DFT results

We ran r2SCAN+rVV10 on R-3c Ga2O3(0001) on Fm-3m Ni(111) (remark: an idealized interface; this method failed its lab check) and found that its inverse interfacial capacitance density including ionic relaxation is -2.2 m²/F and its relaxed-ion equivalent oxide thickness change ΔEOT is -0.7 angstrom.
We ran r²SCAN on HfN(111)/GaN(0001) contact with Be_Ga at the interface (impurity sheet density 2.85×10¹⁴ cm⁻²) (remark: another sort of site lies lower; the cell has a built-in field; a lone dopant may differ; an idealized interface; this method failed its lab check on Si and Ge) and found that its electron Schottky barrier height is 1.33 eV and its ΦBp is 1.02 eV.
We ran r2SCAN+rVV10 on AgMg(110) deposited on Ti-terminated titanium diboride (0001) (aluminium diboride type) and found that its interfacial cleavage energy is 3.11 J m⁻², its adhesion work (no more than twice the surface energy of the metal) is 2.18 J m⁻², its contact angle is 0 deg and its metal–substrate distance is 2.39 angstrom.
When I4/m Zr5Te4(110) on P-3m1 Rb2PtC2(10-10) is calculated with r2SCAN+rVV10 with HSE06 band edges (remark: this method failed a lab check: a barrier's change between two metals on one substrate), the electron Schottky barrier is 0.81 eV and the hole Schottky barrier is 0.68 eV.
We ran r2SCAN with HSE06 band edges on Ni3Sn4 on InGaAs2(110) (remark: this method failed its lab check) and found that its electron Schottky barrier is 0.05 eV and its hole Schottky barrier is 0.47 eV.
We ran r2SCAN+rVV10 on Im-3m Li(110) on P63mc AlN(10-10) (remark: this method failed a lab check: work of separation) and found that its work of separation (WoS) is 1.57 J m⁻².
When the scandium arsenide/F-terminated diamond(111) interface is calculated with r²SCAN, the interfacial energy is -4.59 J m⁻².
When the interface between a-B2Ca2O5 and 4H-SiC is calculated with r2SCAN with hybrid band edges (remark: a learned potential made the glass), the hole tunneling barrier is 3.143 eV.